Within M06-2X, Zn5OSe4 [I-4m2] is found to have a calculated smallest direct gap of 4.860 eV.